Compound & Case & Functional & Remark & Voronoi atomic spin population ρ [electrons] \\
\hline
diamond cubic Si & silicon-germanium pair (Si_i–Ge_Si), charge +1, spin 1/2, about Cs symmetry, nucleus: Si with 5 Si at 2.35 to 2.47 Å, 2.41 Å from the atom with the most spin, mean of 2 alike & r2SCAN on HSE06 geometries & this charge is never the stable one & 0.043 \\